First-principles data

Calculations on Zr4Ni4LiAg [P4/m] with r2SCAN+rVV10 yield a calculated E_g of 0.00 eV.
Calculations on the (100) surface of MnNiCu2 [I-4m2] (5.4 Å film) with HSE06 yield a calculated E_g of 0.00 eV.
With DSH, we obtain for chalcopyrite silver thioaluminate [I-42d] a calculated E_g of 3.69 eV. In the lab, it shows a band gap of 3.13 eV (chalcopyrite).
Calculations on a (0001) slab of TaZn₃ [P6₃/mmc] (slab thickness = 11.1 Å) with HSE06 yield a calculated E_g of 0.00 eV.